First-principles data

clean Cu(111) surface, reaction TiBr4 → TiBr3* + Br* at a full inhibitor layer of butanethiol (bound by BuSH → C4H9S* + ½ H2; 6.1 per nm²), 1.48 nm² cell, gas at 10 Pa
functional: transition-state theory on rev-vdW-DF2//r2SCAN+rVV10
remark: not checked against measurements; an inhibitor lifts off the surface, over an unknown barrier; from a constrained structure, not a true saddle; includes a rearrangement of the surface; the inhibitors move aside, over an unknown barrier; the top may be a constrained point on the way into the layer; with estimated vibrations
Ea(from adsorbed state, 400 °C) in the Arrhenius rate law: 2.46 eV
log10 of the rate constant from the adsorbed state in s⁻¹ at 400 °C: -6.2
base-10 logarithm of the reactive sticking coefficient, 400 °C: -20.3

clean Ru(0001) surface, reaction Ru(tmm)(CO)3 → Ru(tmm)(CO)2* + CO* (Ru(tmm)(CO)3 = tricarbonyl(trimethylenemethane)ruthenium) at a full inhibitor layer of butyltrihydroxysilane (bound by Si(nBu)(OH)3 → SiC4H11O3* + ½ H2; 5.1 per nm²), less one molecule per cell,, 1.57 nm² cell, gas at 10 Pa
functional: transition-state theory on rev-vdW-DF2//r2SCAN+rVV10
remark: not checked against measurements; from a constrained structure, not a true saddle; the reference layer relaxed to a lower form; the top may be a constrained point on the way into the layer; with estimated vibrations
log10 of the rate constant from the adsorbed state in s⁻¹ at 250 °C: -0.9

model Ru native oxide: disordered RuO2 overlayer on Ru(0001), 3.8 OH per nm², reaction C6H6N* + H2O → aniline + OH* at a full inhibitor layer of aniline (bound by aniline + OH* → C6H6N* + H2O; 3.8 per nm²), 1.57 nm² cell
functional: RPBE//r2SCAN+rVV10
remark: r2SCAN+rVV10 missed its lab check on layers' densities and losses; its electronic state is in doubt; one patch of a glass that a learned potential made
energy of the adsorbed products relative to the separated reactants: 1.07 eV
reaction energy from the separated reactants to the separated products: 0.10 eV

amorphous HfO2 with 6.7×10¹⁴ OH/cm², reaction HfCl4 → HfCl3* + Cl* at a full inhibitor layer of methanethiol (bound by MeSH + OH* → CH3S* + H2O; 3.3 per nm²), less one molecule per cell,, 1.19 nm² cell
functional: rev-vdW-DF2//r2SCAN+rVV10
remark: not checked against measurements; one patch of a glass that a learned potential made
energy of the transition state with respect to the separated reactants: -0.64 eV
transition-state destabilization by the inhibitor (positive if raised), inhibited minus uninhibited surface at their respective best sites: 1.12 eV
energy of the adsorbed products relative to the separated reactants: -1.11 eV